Formula  Space group  System  Theory  Remark  Result
α-quartz SiO2  P3221  Zr on the Si site next to C on the Si site, charge 0, atom: O with 1 C at 1.36 Å and 1 Zr at 1.97 Å, 1.4 Å from the defect  r2SCAN ΔSCF  such values missed their lab check  O 1s XPS chemical shift relative to the defect-free host -0.51 eV; O 1s initial-state CLS vs. defect-free bulk 0.10 eV; final-state relaxation contribution to the O 1s BE shift from the perfect-lattice value -0.61 eV
Pca2_1 Hf0.5Zr0.5O2 (010) slab in vacuum (6 cation layers)  -  P_s along c, interleaved Hf and Zr atomic layers, double-sided H2O adsorption, 2 per side per 27 Å² cell  r2SCAN+rVV10  not checked against measurements  tensile (+) or compressive (−) surface stress along the cell's 5.06 Å axis -0.96 N/m; surface stress σ_s perpendicular to the 5.06 Å cell vector (negative if compressive) -1.43 N/m; abs. shear surface stress (along the 5.06 Å cell axis) 0.20 N/m
isolated system of one neutral tellurium atom and one neutral iridium atom  -  lowest-energy electronic state found  scalar-relativistic r2SCAN  -  highest occupied one-electron energy level at an internuclear separation of 0.4 Å -2.86 eV; highest occupied one-electron energy level at an internuclear separation of 0.45 Å -5.81 eV; highest occupied one-electron energy level at an internuclear separation of 0.5 Å -6.73 eV; highest occupied one-electron energy level at an internuclear separation of 0.6 Å -2.21 eV; highest occupied one-electron energy level at an internuclear separation of 0.7 Å -3.15 eV; highest occupied one-electron energy level at an internuclear separation of 0.8 Å -3.94 eV
Nb- and N-doped o-ZrO2 (Pca2₁), Nb on 3.12% of cation sites and N on 1.56% of anion sites  -  no applied stress, one SQS realization with cell contents Zr31NbO63N  PBEsol  not checked against measurements  a-axis length 5.255 angstrom; b-axis lattice parameter 5.045 angstrom; cell parameter c 5.069 angstrom
bare amorphous InGaZnO4  -  C atom (bonded to 3 H and In; C-In 2.18 Å) of intact adsorbed (3-dimethylaminopropyl)dimethylindium, coverage 0.86 per nm²  HSE06 ΔSCF on r2SCAN+rVV10 geometries  its lab check passed, but had no case like this; one small patch, and a learned potential made the glass; partly dissociated, with a bond stretched by over 18%; at best metastable, as a reacted form is lower  binding energy E_b of the carbon 1s level with respect to the vacuum level of the surface without adsorbates (calibrated to one measured line) 290.40 eV
SiCl on Rh(211)  -  -  r2SCAN+rVV10//rev-vdW-DF2  the same calculation in rev-vdW-DF2 missed its lab check; the slab's lower magnetic state isn't used  reaction energy to form it from the gases SiH4, HCl and H2 -3.98 eV
interstitial N at the (112)[1-10] symmetric tilt grain boundary in θ-CuAl2  -  1.21 solute atoms per nm²  r2SCAN  may include another fault beside the boundary; a lower structure may exist; the solute's site lies off the boundary plane  minimum N-Al internuclear distance 1.84 angstrom; expansion normal to the boundary relative to the clean boundary 0.06 angstrom
planar-constrained hexagonal h-AlN with 16.7% of the cations replaced by Sc  -  ε_xx = ε_yy = -3% referred to the wurtzite phase's (0001) plane, one SQS realization, Al40Sc8N48  LDA  the same calculation in HSE06 missed its lab check  computed E_g (counting any defect levels) 2.00 eV
uncovered, distorted (100) face of TaN in its cubic phase  -  surface Ta atom (bonded to 5 N, and to C of the adsorbate; 0.6 Å below the adsorbate-free surface's top heavy atom) beside reacted hexafluorobutadiene (split into C4F2 (on N and Ta) and 4 × F (on Ta)), surface concentration Γ = 0.65 nm⁻²  RPBE ΔSCF on r2SCAN+rVV10 geometries  its lab check passed, but had no case like this; the thin slab distorts; the surface is metastable, as it has a lower form; the slab is probably too thin, so it may be 0.4 eV off; other products may be lower  ΔE_B(Ta 4f7/2) relative to the substrate line -0.13 eV
bare Cu(100) surface  -  reaction Hf(NEtMe)4 → Hf(NEtMe)3* + NEtMe* (Hf(NEtMe)4 = tetrakis(ethylmethylamido)hafnium), supercell area 1.01 nm², p_gas = 10 Pa  transition-state theory on r2SCAN+rVV10  this method missed its lab check on sticking probabilities; crowded by its periodic images; the product can fall back, so it assumes a further step that takes 1 s  log10 of the net rate per site in s⁻¹ at 150 °C, ignoring competing reactions 4.0; log10 of the net rate per site in s⁻¹ at 250 °C, ignoring competing reactions 3.6; log10 of the net rate per site in s⁻¹ at 350 °C, ignoring competing reactions 2.2; log10 of the net rate per site in s⁻¹ at 450 °C, ignoring competing reactions -0.5
SiF* dissociation to F* and Si* on Si-terminated PtSi(011) (indexed with b < a < c)  -  -  RPBE//rev-vdW-DF2  -  activation barrier relative to the adsorbed reactant 0.87 eV
Si(111) surface with each topmost Si atom bonded to one H atom  -  etch step (*Si)3Si• + ClF3(g) → (*Si)3SiF + ClF2(g) (the dangling bond taking F from ClF3), periodic slab with a lateral area of 1.15 nm²  r2SCAN+rVV10  not checked against measurements; other bonds change too  reaction energy from separated reactants to separated products -3.73 eV; relative energy of the adsorbed product state (separated reactants = 0) -3.25 eV